DFT results

* Bi2Au3KRb2 (space group R-3m), 3 GPa: DFT-PBEsol volume 28.7 Å³/atom
* GaAlFe6Si4 (space group I4/mmm), uniaxial strain ε = +3% along [001]: HSEsol calculated band gap 0.00 eV
* CaBa2Sb2 (space group P-3m1): PET-MAD-S 1.6 (machine-learned potential) formation energy -1.20 eV/atom
* Sn3Si3N8 (space group R-3m): DFT-PBEsol bulk modulus 226 GPa
* Sn2Ge3SeTe4 (space group R3m): optB88-vdW hole mass (harmonic mean over directions) 0.386 m_e
* Ti2WTa2C5 (space group P3m1): optPBE-vdW density of states within about 0.2 eV of the Fermi level 0.601 states/eV per atom
* BaPtO3 (space group Cmcm): DFT (r2SCAN) volume 13.7 Å³/atom
* VNi (space group Pm-3m), fixed MoV cell: DFT (LDA) density of states within about 0.2 eV of the Fermi level 1.948 states/eV per atom, mean Fermi velocity 2.417 10⁵ m/s, spin polarisation near the Fermi level 11.95 %, largest spin moment on one atom 0.813 μB
* Cu3GeN (space group Pm-3m): DFT (r2SCAN) volume 12.4 Å³/atom
* Zn4S3Se (space group P-4m2), 16 GPa: DFT (r2SCAN) volume 17.4 Å³/atom
* AuCaO2 (space group C2/m): r2SCAN+D3(BJ)-ATM volume 13.9 Å³/atom
* LaScSe3 (space group Pnma): PET-OMat-S+D3(BJ) (machine-learned potential) formation energy -1.92 eV/atom
* ferroelectric NbLiO3 (space group R3c), +0.5% (11-20) biaxial strain: DFT (LDA) calculated smallest direct gap 3.620 eV [expt.: unstrained NbLiO3 (R3c): smallest direct gap 4.0 eV (single crystal, 298 K, direct transition)]
* NaClF6 (space group R-3): DFT (r2SCAN) hole mass (harmonic mean over directions) 1.835 m_e, elastic constant C11 22.26 GPa, elastic constant C12 17.27 GPa, elastic constant C13 19.53 GPa, elastic constant C33 58.08 GPa
* Sn2Au2InPd (space group R3m): DFT-PBEsol lowest optical phonon at the zone centre (negative if imaginary) 18.79 cm⁻¹
* AlGa2BN4 (space group R3m): DFT-PBEsol transverse speed of sound in a polycrystal 4.092 km/s, elastic Debye temperature 638.7 K